DFT results

gaseous S(OH)⁺, triplet, cation of: hydroxosulfur | ωB97X-D3(BJ) | r(S-O) 1.528 Å
diamond cubic Si (space group Fd-3m), As on Si's site next to interstitial N, in its lowest form at each charge | DD-r²SCAN (remark: the pair may not be bound) | trace of the relaxation volume tensor for q = +2, E_F at the VBM 8.2 Å^3 | charge-state +2 relaxation volume, Fermi level pinned to the conduction band edge 2.8 Å^3 | (dE_f/dε_∥)_min over orientations, (001) biaxial strain, tension positive, q = +2, E_F = E_VBM -156 meV/% | maximum dE_f/dε over defect orientations for biaxial tensile strain in the (001) plane, q = +2, E_F at the VBM 113 meV/% | strain derivative of the defect formation energy for uniaxial stress along [110] (tensile strain positive), charge state +2, E_F at the VBM, minimum over defect orientations -84 meV/% | max. dE_f/dε over orientations (uniaxial stress ∥ [110], tensile ε > 0, q = +2, E_F = E_VBM) 131 meV/%
a-TiO2 with a surface OH coverage of 4.1 per nm², reaction C4H10O3P* + H2O → BuPO3H2 + OH* at a full inhibitor layer of butylphosphonic acid (bound by BuPO3H2 + OH* → PC4H10O3* + H2O; 3.4 per nm²), in-plane cell area 1.46 nm², pressure of the gas 10 Pa | transition-state theory on ωB97M-V//r²SCAN+rVV10 (remark: r2SCAN+rVV10 missed its lab check on layers' densities and losses; an unconfirmed saddle; one patch of a glass that a learned potential made; the loss may only thin the layer; the products lie above the transition state; the saddle covers only an earlier part of the step; the saddle covers only part of the step; the top comes before the co-reactant splits; with estimated vibrations) | log10 of net reaction events per site per second at 150 °C, disregarding competing reactions -13.0 | log10 of net reaction events per site per second at 250 °C, disregarding competing reactions -10.2 | log10 of net reaction events per site per second at 350 °C, disregarding competing reactions -8.2 | log10 of net reaction events per site per second at 450 °C, disregarding competing reactions -6.8
freestanding (111)-oriented ZrO2 thin film 5 cation layers thick, cut from the ferroelectric orthorhombic Pca2_1 phase, 1×2 slab, polar c axis, 1 added F⁻ at the positive face and as many F on O sites at the negative face per 92 Å² cell | r²SCAN+rVV10 (remark: not checked against measurements) | average bond length of 4-fold coordinated O at the positive polar surface 2.19 Å | mean Bader charge of 4-coordinate oxygen at the positively polarised face -1.36 e
hydrolytic cleavage of the Si–O bond in aqueous Si(CH3)3-OCH2CH3, direct mechanism in pure water, no adduct, 3 extra explicit H2O | ωB97M-V/C-PCM//B3LYP-D4 (remark: this method missed its lab check) | overall free-energy barrier ΔG‡ (25 °C, largest climb from the reactants or any earlier minimum) 150.7 kJ/mol | log₁₀(k_TST/s⁻¹) per bond (pure H₂O, 25 °C) -13.6
Pt (space group Fm-3m), free-standing 1.13 nm thick (111) film, 5 atomic layers, 300 K, current along [10-1] | RPBE on rescaled PBEsol geometries (remark: not checked against measurements) | conductance per unit width in the ballistic limit 27.5 G₀/nm | ballistic electrical conductance divided by cross-section area 1.85 ×10¹⁵ S/m² | ratio of ballistic conductance per cross-sectional area to that of the bulk 0.920 | relative conductivity σ/σ_bulk (constant-τ approximation, same τ for both) 0.690
In-Ga-O in the amorphous phase (In:Ga at. ratio 1:5), O atom (bonded to 3 Ga at 1.89 to 1.91 Å) (the higher in coupling of 2 such), quenched sample no. 1, free of defects | r2SCAN (remark: such values missed their lab check; a learned potential made the glass) | ¹⁷O QCC (C_Q) 5.99 MHz | electric-field-gradient (EFG) asymmetry η 0.55
the reaction CH2C(O)CHC(CH)O* → CH2C(O)CHC(C)O* + H* on Co(0001) | rev-vdW-DF2 | breaking C-H bond distance at the TS 1.65 Å | modulus of the imaginary harmonic frequency of the transition structure on a rigid slab 754 1/cm | net atomic Bader charges summed over the adsorbate in the transition state -1.79 e | ZPE correction to E_a,fwd -0.12 eV